Calculated properties

Compound	Space group	System	Functional	Remark	Result
Rb2InBiBrCl5	P1	-	r2SCAN meta-GGA	-	volume per atom 35.9 Å³/atom
rock-salt LaN	-	-	WC	doubtful: it includes the strain energy of another functional's geometry	total energy per atom referenced to the wurtzite (B4) structure -27.98 meV per atom
HfV4Se10	P-3m1	-	rVV10	without LO-TO splitting	highest-frequency Γ mode without LO–TO splitting 283 1/cm
ordered NaIn0.5Ga0.5H2	Amm2	+0.8% uniaxial strain parallel to [001]	DSH	-	calculated minimum direct band gap 1.908 eV
ScPb2NbO6	Amm2	-	DFT (PBEsol)	-	bulk modulus B0 109 GPa
ScAg2Zn	Fm-3m	-	optB88-vdW	without LO-TO splitting	highest-frequency Γ mode without LO–TO splitting 215 1/cm
ordered LaTa0.5Nb0.5Se4	C2	-	DFT (PBEsol)	-	lowest ω_opt(Γ) (< 0 if imaginary) 41.74 1/cm
Ag2FeSiS4	Fmm2	-	MACE-MPA-0 (machine-learned potential)	-	ΔEf -0.32 eV per atom
In6AsSb5	P3m1	-	PBEsol+SOC	doubtful: it includes the strain energy of another functional's geometry	ΔEf -0.08 eV per atom
Ti6Ga2O	P-3m1	-	HISS	-	lowest ω_opt(Γ) (< 0 if imaginary) 151.6 1/cm
ordered CaCd0.5Zn0.5O2	I-42m	-	DFT (PBEsol)	-	volume per atom 15.1 Å³/atom
Sr2STe	P4/mmm	on the lattice of Ba2STe	HSE06 hybrid DFT	-	calculated Eg 3.07 eV
ordered ZnIn0.5Ga1.5O4	R-3m	-	LDA (VWN)	-	calculated Eg 2.02 eV
SrMoF6	P312	ε_biax = +1.6% in the (11-20) plane	N12-SX	-	net magnetization 0.25 Bohr magnetons per atom
La2TiNbGe2	P-4m2	ε_biax = +2% in the (001) plane	r2SCAN+D3(BJ)+SOC	-	volume per atom 23.3 Å³/atom
Sc4ZrCu	P4/mmm	-	SevenNet-l3i5 (machine-learned potential)	-	bulk modulus B0 73 GPa
MoCu2Ag	P4/mmm	-	DFT (PBEsol)	-	calculated density 10.05 g/cm³; nearest-neighbor distance averaged over all atoms 2.655 Å; a-axis lattice constant 2.655 Å; c-axis length 7.754 Å; avg. NN distance at the Cu site (12 neighbors) 2.684 Å
LaSeF	R-3m	-	SevenNet-0 (machine-learned potential)	-	Hill shear modulus 18.16 GPa; Hill-averaged Young's modulus 49.68 GPa; second-order elastic constant C11 102.0 GPa; second-order elastic constant C12 51.73 GPa; second-order elastic constant C13 36.82 GPa; second-order elastic constant C33 108.3 GPa
Pd4Ge	Cmmm	-	PET-OMat-S (machine-learned potential)	-	lowest ω_opt(Γ) (< 0 if imaginary) 96.08 1/cm
TiPtCuAl	F-43m	at the lattice parameters of TiNiCuAl	DFT (PBEsol)	-	density of states within about 0.2 eV of the Fermi energy 0.338 states/eV per atom; ⟨vF⟩ 2.480 10⁵ m/s; direction-averaged Drude plasma frequency 1.572 eV; orientation-averaged ρλ product 41.26 10⁻¹⁶ Ω m²
Sc2TiS4	Cmmm	-	WC	-	volume per atom 18.5 Å³/atom
CaMn2NP	Cmcm	-	r2SCAN meta-GGA	-	calculated Eg 0.00 eV
Nb4Cu	Fmmm	-	HSE06 hybrid DFT	-	density of states within about 0.2 eV of the Fermi energy 0.722 states/eV per atom
ordered Mg0.125Hg0.25Zn0.625Te	P3m1	-	r2SCAN meta-GGA	-	conduction-band effective mass 0.08 m0
Rb2LiZrOF5	I4mm	-	DFT (PBEsol)	-	static dielectric constant κ 9.4
LiLuPdSn	F-43m	on the lattice of LiLuNiSn	DFT-LDA	without LO-TO splitting	highest-frequency Γ mode without LO–TO splitting 394 1/cm
VNb2Pt	P42/mmc	-	rSCAN	-	density of states within about 0.2 eV of the Fermi energy 0.867 states/eV per atom; spin polarization near EF 23.66 %; maximum spin magnetic moment on a single atom 0.858 Bohr magnetons
B2 RhAl	-	ε_biax = +2% in the (111) plane	DFT-LDA	-	volume per atom 13.2 Å³/atom
NiAuIn2	P-3m1	-	OFR2	-	volume per atom 19.3 Å³/atom
AgNaSn2Cl6	R3	-	WC	-	lowest ω_opt(Γ) (< 0 if imaginary) 43.54 1/cm
Li2CdSnTeSe3	Cm	-	HSE06 hybrid DFT	-	volume per atom 27.7 Å³/atom
ordered Sn0.5Ge0.5	Pmma	at 6 gigapascals	WC	-	volume per atom 26.7 Å³/atom